{"compound": "lithium bromide LiBr", "system": "(11-20) surface slab, with a thickness of about 8 Å", "method": "PBEsol+D3(BJ)", "EA [eV]": 2.16}
{"compound": "orthorhombic AlAsGaSb", "space_group": "Pmc2₁, no. 26", "method": "PET-OMAD-S (machine-learned potential)", "volume per atom [Å^3/atom]": 25.7}